Simulation summary

When the etch step (*O)2(*S)SiF + HCl(g) → (*O)2SiClF + *SH (HCl breaking the Si-S back bond; S in place of one of the site's O neighbours) on SiO2(101) surface in the α-cristobalite phase with a silanol number of 4.9 OH/nm² (single silanols) (cell area 1.63 nm²) is calculated with r2SCAN+rVV10, the outward dipole moment of the cell with the products adsorbed, relative to the unreacted surface is 0.04 e Å.